monoclinic Ca$_3$HfZr$_2$N$_6$ (C2/m, no. 12)
functional: HSE06 + spin-orbit coupling
σ/τ at zero doping and T = 900 K: 0.0017 ×10¹⁸ per Ω m s

NiRhAsO6 (P-31c), at 300 K
functional: r²SCAN+U
phonon frequency at 50% of cumulative κ$_{lat}$ (grain size 100 nm): 114 cm⁻¹
phonon frequency at 90% of cumulative κ$_{lat}$ (grain size 100 nm): 231 cm⁻¹

ThNiSn (F-43m)
functional: HSE06
optical permittivity ε$_{opt}$: 24.0
real part of the refractive index: 4.90
n$_{max}$ − n$_{min}$: 0.000
normal-incidence reflectivity from ε$_∞$: 0.437
electronic polarizability volume: 14.9 Å³ per formula unit

BaPb2(CO3)2F2 (R-3m)
functional: r²SCAN+rVV10
single-axis rms displacement u$_{rms}$ (Ba, 0 K): 0.043 angstrom
single-axis rms displacement u$_{rms}$ (Pb, 0 K): 0.035 angstrom
single-axis rms displacement u$_{rms}$ (C, 0 K): 0.054 angstrom
single-axis rms displacement u$_{rms}$ (O, 0 K): 0.064 angstrom
single-axis rms displacement u$_{rms}$ (F, 0 K): 0.075 angstrom